Simulation summary

PBEsol run on rhombohedral CsScS2 [R-3m], neutral scandium self-interstitial (Sc_i), 28-atom cell, from the pure elements (remark: doubtful) finished: formation energy = 1.7 eV
OFR2 run on orthorhombic Mg2InY3Zn3 [Amm2] (remark: doubtful: it includes the strain energy of another functional's geometry) finished: energy of mixing from MgYZn and InYZn in the P-62m structure = -25.05 meV/atom
vdW-DF3-opt1 run on Sr2PtAuN [P4/mmm], neutral Sr vacancy, 30-atom cell finished: density of states within about 0.4 eV of the Fermi level = 0.425 states/eV per atom
r2SCAN run on Ac2SiBr2, neutral bromine vacancy defect (VBr) in a sheet, 35-atom cell (remark: doubtful) finished: net spin moment of the cell = 0.498 μB, largest spin moment on one atom = 0.013 μB
HSE06 run on Pd2Si [P31m], Co substituting for Pd (4-fold site), 1 in 18 finished: density of states within about 0.4 eV of the Fermi level = 0.217 states/eV per atom
PBEsol run on monoclinic Na2ScSbS4 [P2/m] finished: static dielectric constant = 26
PBEsol run on hexagonal TaSnSe2 [P-6m2] finished: density of states within about 0.2 eV of the Fermi level = 0.394 states/eV per atom, mean Fermi velocity = 4.603 10⁵ m/s, shear modulus (Hill average) = 24.12 GPa, Young's modulus (Hill average) = 64.87 GPa, elastic constant C11 = 138.5 GPa, elastic constant C12 = 35.04 GPa
PBEsol run on cubic ScRhTe [F-43m], iridium at the rhodium position (IrRh), 1 in 8 finished: substitution energy = 0.6 eV
PBEsol run on tetragonal TaVO5 [P4/n], molybdenum at the tantalum position (Mo_Ta), 1 in 4 finished: lattice constant a = 6.759 Å, lattice constant c = 4.004 Å, mean distance from the doped site to its 6 nearest neighbours = 1.939 Å, change in volume per atom = -0.475 %
WC run on orthorhombic InAl2AsSb2 [Imm2] finished: electron effective mass = 0.05 electron masses
r2SCAN+rVV10 run on monoclinic AuInSn [Cm], neutral gold vacancy defect (VAu) (site 1 of 4), 36-atom cell finished: density of states within about 0.4 eV of the Fermi level = 0.371 states/eV per atom
r2SCAN run on tetragonal V2Pd3 [I4/mmm], (110)-oriented surface, 5.7 Å film finished: density of states within about 0.2 eV of the Fermi level = 1.108 states/eV per atom
r2SCAN+D3(BJ)-ATM run on Ca4MgAg3 [P4/mmm], neutral O interstitial, 32-atom cell, from the pure elements finished: formation energy = -5.2 eV
HISS run on tetragonal YPd2Zn4 [P42/mnm], (100)-oriented surface, 3.7 Å film (remark: doubtful: it includes the strain energy of another functional's geometry) finished: surface energy = 1.4 J/m²
PBEsol run on orthorhombic Pb5CdSe3Te3 [Pmm2], antimony at the lead position (SbPb) (site 3 of 5), 1 in 10 finished: computed gap between filled and empty levels = 0.000 eV
r2SCAN-L run on tetragonal ScAgTe2 [P-421m] finished: computed widest gap near the Fermi level = 0.541 eV, computed gap between filled and empty levels = 0.541 eV